DFT results

Formula, Symmetry, System, Functional, Remark, Result
monoclinic As1 Ga2 In2 N3, Cm, -, hybrid DFT (HSE06), -, "near-Fermi-level density of states (DOS, window half-width ≈ 0.4 eV) 0.082 states/eV per atom"
tetragonal Ce4 Ge3 Mn4 Si1, I4mm, at 10 GPa, hybrid DFT (HSE06), -, "near-Fermi-level density of states (DOS, window half-width ≈ 0.4 eV) 0.687 states/eV per atom"
hexagonal N3 Nb1 V1 Zr1, P6₃22, -, PBEsol+SOC, -, "near-Fermi-level density of states (DOS, window half-width ≈ 0.4 eV) 0.520 states/eV per atom; largest on-site spin moment 0.630 μ_B; max. abs. orbital moment on a single atom 0.020 μ_B"
rhombohedral Sc6 Se12 Te1, R3̄, -, SOGGA, -, "near-Fermi-level density of states (DOS, window half-width ≈ 0.4 eV) 0.241 states/eV per atom"
tetragonal Ge4 Ti4 V3 Zr1, I4̄2m, -, DFT (PBEsol), -, "near-Fermi-level density of states (DOS, window half-width ≈ 0.4 eV) 0.715 states/eV per atom; isotropic shear modulus μ (Hill approximation) 46.73 GPa; VRH Young's modulus 127.0 GPa; highest Γ-point phonon frequency of the simulation cell 350.3 cm^-1; Voigt-Reuss-Hill Poisson ratio ν_VRH 0.359; longitudinal wave velocity of the polycrystalline aggregate 5.721 km/s"
NiIn2, Fm-3m, -, DFT (PBEsol), doubtful, "near-Fermi-level density of states (DOS, window half-width ≈ 0.4 eV) 0.406 states/eV per atom"
NaCl-type yttrium monoselenide, -, -, hybrid DFT (HSE06), -, "near-Fermi-level density of states (DOS, window half-width ≈ 0.4 eV) 0.436 states/eV per atom; highest Γ-point phonon frequency of the simulation cell 211.1 cm^-1"
RhPtNi2Cu4, Fmm2, -, DFT (LDA), -, "near-Fermi-level density of states (DOS, window half-width ≈ 0.4 eV) 1.149 states/eV per atom; spin polarisation near the Fermi level -12.91 %; largest on-site spin moment 0.362 μ_B"
tetragonal Co2 Fe8 In1 Sn1, I4/mmm, -, DFT (r2SCAN), -, "near-Fermi-level density of states (DOS, window half-width ≈ 0.4 eV) 0.641 states/eV per atom; spin polarisation near the Fermi level -52.87 %; largest on-site spin moment 2.936 μ_B"
orthorhombic Al1 Ta5, Cmmm, -, hybrid DFT (HSE06), -, "near-Fermi-level density of states (DOS, window half-width ≈ 0.4 eV) 0.771 states/eV per atom"
orthorhombic Fe1 Ir6 Ru1, Cmmm, -, AM05, not the ground state, "near-Fermi-level density of states (DOS, window half-width ≈ 0.4 eV) 1.030 states/eV per atom; spin polarisation near the Fermi level 0.28 %; largest on-site spin moment 2.309 μ_B"
tetragonal Hf2 Pd1 Sb3, P4̄m2, -, vdW-DF2, -, "near-Fermi-level density of states (DOS, window half-width ≈ 0.4 eV) 0.577 states/eV per atom"
monoclinic Ga1 La1, P2₁/m, -, hybrid DFT (HSE06), -, "near-Fermi-level density of states (DOS, window half-width ≈ 0.4 eV) 0.709 states/eV per atom"
MnPb2, I4/mcm, on the lattice of MnSn2, DFT (r2SCAN), -, "near-Fermi-level density of states (DOS, window half-width ≈ 0.4 eV) 0.625 states/eV per atom; spin polarisation near the Fermi level -37.61 %; highest Γ-point phonon frequency of the simulation cell 216.6 cm^-1; largest on-site spin moment 3.834 μ_B"
tetragonal Al1 In3 Mn4, I4/mmm, -, DFT (PBEsol), -, "near-Fermi-level density of states (DOS, window half-width ≈ 0.4 eV) 0.628 states/eV per atom; spin polarisation near the Fermi level -33.92 %; isotropic shear modulus μ (Hill approximation) 63.77 GPa; VRH Young's modulus 161.0 GPa; highest Γ-point phonon frequency of the simulation cell 283.5 cm^-1; largest on-site spin moment 2.745 μ_B"
3R-NbSe2, R3m, -, optB88-vdW, -, "near-Fermi-level density of states (DOS, window half-width ≈ 0.4 eV) 0.752 states/eV per atom"
CsCl-type YAl, -, -, WC, -, "near-Fermi-level density of states (DOS, window half-width ≈ 0.4 eV) 0.457 states/eV per atom"
trigonal N6 Ti2 V1 Zr3, P3̄m1, -, DFT (r2SCAN), -, "near-Fermi-level density of states (DOS, window half-width ≈ 0.4 eV) 0.479 states/eV per atom"
Ag2In4Ni2BiSb3, C2, -, r²SCAN+rVV10, -, "near-Fermi-level density of states (DOS, window half-width ≈ 0.4 eV) 0.436 states/eV per atom"
orthorhombic Cu1 Pt1 Ti4, Cmmm, -, WC, -, "near-Fermi-level density of states (DOS, window half-width ≈ 0.4 eV) 0.850 states/eV per atom"
trigonal S6 Sn3 Te2 W1, P3m1, on the lattice of WMo3S6Te2, DFT (PBEsol), doubtful, "near-Fermi-level density of states (DOS, window half-width ≈ 0.4 eV) 0.304 states/eV per atom"
monoclinic Bi2 La1 Y1, C2/m, -, WC, -, "near-Fermi-level density of states (DOS, window half-width ≈ 0.4 eV) 0.191 states/eV per atom"
trigonal Ge1 Pb4 Sn1, P3m1, -, DFT (r2SCAN), -, "near-Fermi-level density of states (DOS, window half-width ≈ 0.4 eV) 0.242 states/eV per atom; isotropic shear modulus μ (Hill approximation) 11.56 GPa; VRH Young's modulus 31.21 GPa; elastic modulus C11 51.04 GPa; elastic modulus C12 23.08 GPa; elastic modulus C13 27.29 GPa"
monoclinic F8 In1 Pd2, C2/m, +1% uniaxial strain along [010], optB88-vdW, -, "near-Fermi-level density of states (DOS, window half-width ≈ 0.4 eV) 0.242 states/eV per atom"